First-principles data

compound & space group & functional & remark & highest optical phonon frequency at Γ [cm⁻¹] \\
\hline
tetragonal AuNi₅Sn₂ & I4/mmm & SevenNet-l3i5 (machine-learned potential) & without LO-TO splitting & 229 \\
trigonal Cd₃ZnSe₃Te & P3m1 & PBEsol & without LO-TO splitting & 217 \\